(001)-oriented Sc8C2N3 surface (C2/m), outermost layer half a plane of N, subsurface 3 Sc by r²SCAN => outward displacement of the outermost N atoms relative to the slab centre -0.41 angstrom
Ca3Ge2P4 (P21/c), silicon substituting for phosphorus (Si(P)), Wyck. 4e, frac. coords [0.49, 0.2, 0.77] by r²SCAN with HSE06 band edges => zero-phonon line (ZPL) for electron capture at q = 0 0.90 eV, relaxation energy E_rel (electron capture, initial charge 0) 0.20 eV, average phonon energy for electron capture in charge state 0 30 meV, Huang–Rhys factor S (lower bound, electron capture, q = 0) 6.7, classical CC-diagram barrier to nonradiative electron trapping by a defect of charge 0 0.63 eV, peak emission energy Eem for electron capture at charge 0 (if radiative) 0.71 eV
Ge4SeS3 (P-1), selenium vacancy defect (v(Se)) by r²SCAN+rVV10 with HSE06 band edges (remark: further charges may be stable) => zero-phonon transition energy for hole capture by the q = -1 defect 1.05 eV, relaxation energy E_rel (hole capture, initial charge -1) 0.61 eV, avg. phonon energy (h⁺ capture at q = -1) 12 meV, lower-bound estimate of the Huang–Rhys parameter S for hole trapping in charge state -1 49.1, ΔEb (classical, nonradiative hole capture, q = -1) 0.08 eV, photoluminescence peak energy for radiative recombination of a valence-band hole with the defect in charge state -1 0.44 eV
Sc(NixPd1−x)2Sn (x = 0.25) (Fm-3m), random alloy by r²SCAN => average Sc–Ni nearest-neighbor distance 2.77 angstrom, average Sc–Pd nearest-neighbor distance 2.81 angstrom, average Ni–Sn nearest-neighbor distance 2.74 angstrom, average Pd–Sn nearest-neighbor distance 2.82 angstrom
(010)-oriented La(SO4)Cl surface (P21/c), outermost layer La, subsurface O, from the bulk band edges by HSE06 => conduction band minimum below the vacuum level 0.73 eV
(0001)-oriented ψ-Au3In2 surface, outermost layer In, subsurface Au by r²SCAN => work function Φ 4.28 eV
(001)-oriented La3GaOS5 surface (Pnma), outermost layer GaS, subsurface S and La by r²SCAN => surface energy per unit area 0.56 J m⁻²
GdxSc1−xAlO3 (x = 0.125) (Pnma), random alloy by r²SCAN => mean magnitude of ms(Gd) inside atomic spheres 6.82 Bohr magnetons
AgGaGeS4 (I-4), silicon substituting for gallium (Si(Ga)), under the most favorable growth conditions for the defect by r²SCAN with HSE06 band edges => ΔEf(q = +1) with the Fermi energy at the VBM -1.06 eV, ΔEf(q = -1) with the Fermi energy at the VBM 3.44 eV
(112)-oriented Sr5Sb3F surface (I4/mcm), outermost layer 2 Sr, subsurface Sr, from the bulk band edges by r²SCAN+rVV10 => conduction band minimum below the vacuum level 1.59 eV
LiSbF6 (R-3), lithium vacancy defect (v(Li)) by HSE06 (remark: further charges may be stable) => charge-state transition level (0/-) referenced to the VBM 1.15 eV, charge-state transition level (0/-) under the CBM 6.61 eV
SrCaZnP2 (Cmc21), lanthanum substituting for strontium (La(Sr)) by HSE06 => charge-state transition level (+/0) referenced to the VBM 0.97 eV, charge-state transition level (+/0) under the CBM 0.03 eV